Simulation summary

| Crystal | Case | Method | Remark | Result |
|---|---|---|---|---|
| decomposition of adsorbed CH3C to adsorbed CH3 and adsorbed atomic carbon on Al/Sc-terminated Al3Sc(111) | - | harmonic transition-state theory on rev-vdW-DF2 | this method missed its lab check on barriers; an adsorbed atom has sunk below the surface | log10 of the reverse reaction rate per site in s⁻¹ at unit coverages and 300 °C -5.1 |
| amorphous In-Ga mixed oxide with a molar In-to-Ga ratio of 2:1 | In atom (neighbours O at 2.11, 2.13, 2.15, 2.17 and 2.26 Å; nearest metal In at 3.16 Å; 4.7 Å from the defect) at an O vacancy (charge +1; the missing O was bonded to 3 In and 1 Ga; nearest metals In at 1.9 Å, In at 2.1 Å, Ga at 2.2 Å, In at 2.7 Å and Ga at 3.3 Å) | LAK on r2SCAN geometries | not checked against measurements; a learned potential made the glass; the isotropic part lacks core polarization; this form is never the stable one in HSE06 | isotropic hyperfine interaction with the indium-115 nucleus 37.9 MHz; ¹¹⁵In HFCC (smallest-magnitude principal component) 36.4 MHz; middle eigenvalue of the In-115 hyperfine matrix (ordered by magnitude) 36.5 MHz; ¹¹⁵In hyperfine coupling tensor principal component (largest in magnitude) 40.7 MHz |
| V_Lu on the Lu-terminated (010) surface of CrB-type LuSi | ideal cut, lowest-energy termination | PBEsol | the same calculation in r2SCAN missed its lab check on pure metals' adatoms; uses lower magnetic states in which it wasn't relaxed; this ideal face wouldn't be stable in equilibrium | diffusion barrier Em along [001] 2.92 eV; activation energy for diffusion along [001] (formation + migration), stoichiometric crystal at 300 °C 3.47 eV; migration barrier perpendicular to [001] 3.05 eV; activation energy for diffusion perpendicular to [001] (formation + migration), stoichiometric crystal at 300 °C 3.61 eV |
| B interstitial inside the layer of free-standing monolayer 2H-MoTe2 | - | r2SCAN+rVV10 | such values missed their lab check | charge-state transition level (1+/0) referenced to the VBM 0.47 eV; charge-state transition level (1+/0) under the CBM 0.71 eV; ε(+1/0) vs. vacuum -4.61 eV; charge-state transition level (0/1-) referenced to the VBM 0.92 eV; charge-state transition level (0/1-) under the CBM 0.25 eV; ε(0/-1) vs. vacuum -4.16 eV |